compound, space group, system, theory, remark, result
beta-Si3N4, -, "silver incorporated on the silicon sublattice, charge state +1, S = 2, approximately Cs symmetry", DD-PBE0 on HSE06 geometries, the ground state is unsure, spin population summed over all Ag atoms 0.62 electrons; spin population summed over all N atoms 3.33 electrons; spin population summed over all Si atoms 0.04 electrons
non-crystalline In-Ga oxide of metal composition In:Ga = 1:1, -, "108 O atoms, quenched sample no. 5, free of defects", DFT-r2SCAN, not checked against measurements; a learned potential made the glass, "initial-state O 1s core-electron binding energy (CEBE) relative to the mean of all O atoms, averaged across the 11 with bonds to 3 Ga 0.34 eV; average initial-state O 1s binding energy shift of the 30 atoms bonded to 2 In and 1 Ga, relative to the average over all O atoms -0.18 eV; average initial-state O 1s binding energy shift of the 9 atoms bonded to 2 In and 2 Ga, relative to the average over all O atoms 0.26 eV; initial-state O 1s core-electron binding energy (CEBE) relative to the mean of all O atoms, averaged across the 14 with bonds to 3 In -0.40 eV; average initial-state O 1s binding energy shift of the 8 atoms bonded to 3 In and 1 Ga, relative to the average over all O atoms 0.03 eV; initial-state O 1s core-electron binding energy (CEBE) relative to the mean of all O atoms, averaged across the 4 with bonds to 4 In -0.06 eV"
amorphous SiOₓ with x = 1.5 (modelled as Si44O66), -, "reaction Si-O + NH3 → Si-NH2 + H-O of one molecule with one Si-O bond, lowest found in a search over such bonds", r²SCAN+rVV10, this method missed its lab check on reaction energies; the glass is a bond-switching model, energy of the product minus that of the free molecule plus the empty glass -0.04 eV
cubic Y2O3, -, "nitrogen incorporated on the oxygen sublattice complexed with nitrogen incorporated on the oxygen sublattice, charge +3, spin 1/2, about C1 symmetry, nucleus: O with 4 Y at 2.27 to 2.33 Å, 2.96 Å from the atom with the most spin", r²SCAN on HSE06 geometries, -, electric quadrupole interaction constant eQV_zz/h of O-17 1.18 MHz; Voronoi atomic spin population ρ 0.007 electrons
amorphous InGaZnO4 of low density (5.53 g/cm³), -, "O atom (neighbours Ga at 1.86 Å (which has 5 O), Zn at 2.08 Å (5 O), In at 2.25 Å (5 O); 3.36 Å from the defect) at an O vacancy with one H 3.2 Å away (charge -1; as H on metal; the missing O was bonded to 3 In and 1 Ga; the metals nearest to the vacant site are Zn at 1.4 Å, In at 1.8 Å, In at 2.3 Å, Ga at 3.0 Å and Ga at 3.5 Å)", LAK on r²SCAN geometries, "such values missed their lab check; a learned potential made the glass; metals trap two of the electrons, and in HSE06 such forms are almost never as stable as charge +1; includes a lasting rearrangement of the glass", C_Q(¹⁷O) 4.88 MHz; electric-field-gradient (EFG) asymmetry η 0.80
TiRu, Pm-3m, "nitrogen hopping between interstitial positions, p(NH3) = p(H2) = 1 bar, assuming a dilute solution and no compound formation", PBEsol + harmonic transition-state theory on rescaled r²SCAN geometries and vibrations, "not checked against measurements; beyond the dilute limit, so only a formal value", common logarithm of the permeability coefficient in atoms per metre per second at 800 °C 12.6
amorphous In-Ga oxide (In:Ga = 3:1), -, "O atom (bonded to 4 In; 3.65 Å from the defect) at an O vacancy (charge +2; the missing O was bonded to 4 In; nearest metals In at 2.1 Å, In at 2.2 Å, In at 2.4 Å, In at 2.6 Å and In at 3.5 Å)", DFT-r2SCAN, "such values missed their lab check; a learned potential made the glass; the structure isn't a minimum in HSE06; the sign means little, as η is near 1", C_Q(¹⁷O) -1.86 MHz; electric-field-gradient (EFG) asymmetry η 0.92
CuAu-I ordered In0.5Ga0.5As, P-4m2, "bromine hopping between interstitial positions, an ordered alloy, path: the lowest for long-range travel within one plane, charge -1", DFT-r2SCAN, not checked against measurements, "diffusion barrier 1.00 eV; migration volume ΔVm = ∂Em/∂P 8.4 Å^3; rate of change of the diffusion barrier with equibiaxial tensile strain in the (001) plane -67 meV/%; (∂Em/∂ε)_min over orientations, uniaxial stress along [100] in the tetragonal setting, tension positive -100 meV/%; maximum strain derivative of the migration barrier over orientations, for tensile strain under uniaxial stress along [100] of the tetragonal cell 34 meV/%"
non-crystalline In-Ga oxide of metal composition In:Ga = 1:5, -, "O atom (neighbours Ga at 1.81 Å (which has 4 O), Ga at 1.84 Å (4 O), Ga at 2.06 Å (6 O)), quenched sample no. 3, free of defects", LAK ΔSCF on r²SCAN geometries, not checked against measurements; a learned potential made the glass, "EB(O 1s) − ⟨EB(O 1s, defect-free film)⟩ 0.20 eV"
4H-SiC, -, "sulfur incorporated on the carbon sublattice complexed with oxygen incorporated on the carbon sublattice, 4H polytype, charge +1, spin 1/2, on the hexagonal site of C and the hexagonal site of C, about C1 symmetry, nucleus: S with 4 Si at 2.15 to 2.48 Å, part of the defect, 3.61 Å from the atom with the most spin", PBEsol on HSE06 geometries, probably depends on the cell's size; sensitive to the k-mesh; the isotropic part lacks core polarization, A_iso(³³S) 3.29 MHz; dipolar part T of the ³³S hyperfine tensor (A∥ = A_iso + 2T) 1.30 MHz
clean β-Ga2O3(010), -, "ordered monolayer of the phosphonic acid C6H7O3P (R-PO(OH)2 → RPO3H* + H*, R = phenyl, H* on a surface anion)", BEEF-vdW on rev-vdW-DF2 geometries, "this kind of calculation missed its lab check; at one density or more, protons moved, so the layer isn't quite the equation's product; at one density or more, includes a rearrangement of the surface", "surface coverage that minimizes the energy per molecule (out of 1.46, 2.91 and 4.37) 1.46 molecules/nm²"
"a single Si adatom on diamond(111), with one H on each top C atom", -, -, HSE06+D3(BJ)//r²SCAN+rVV10, not checked against measurements, ΔE_ads from the free atom (negative = exothermic) -0.554 eV
O(2×2)/Ru(0001) surface with hcp-site O at 1/4 ML coverage, -, "surface Ru atom (bonded to O and 9 Ru, and to C of the adsorbate; 1.1 Å below the adsorbate-free surface's top heavy atom; one of 2 alike) beside intact adsorbed C2H2, coverage 0.99 × 10¹⁴ cm⁻²", r²SCAN on r²SCAN+rVV10 geometries, -, "ground-state QTAIM charge of Ru 0.34 e; Bader atomic charge q(Ru) in the core-hole final state, hole charge counted 0.00 e"
CH3CH(CH3)OH* dissociation to CH3CH(CH3)O* and H* on the Rh(111) surface with 1.9 preadsorbed EtCp ligands per nm², -, simulation cell of 1.57 nm² in the surface plane, optB88-vdW//rev-vdW-DF2, the same calculation in rev-vdW-DF2 missed its lab check on clean surfaces' barriers; any barrier to entering the layer is left out, saddle-point energy with respect to the gaseous reactant -0.16 eV
ZnO (P63mc) with P on 6.25% of the Zn sites (2.6×10²¹ cm⁻³), -, "periodic array of neutral dopants, at the undoped r2SCAN lattice, site symmetry m, no spin-orbit coupling", LAK on r²SCAN geometries, not checked against measurements; one dopant per cell can't show mixed charge states, free electrons per dopant 1
wurtzite CdSe, P63mc, "gold interstitial, μi = μi(pure element) for every species", rev-vdW-DF2 with HSE06 band edges, a lower state may be missing; not checked against measurements, formation energy ΔEf with the Fermi level at the center of the bandgap 1.11 eV; q minimizing the formation energy E_f(q) at EF = Eg/2 above the VBM 1 e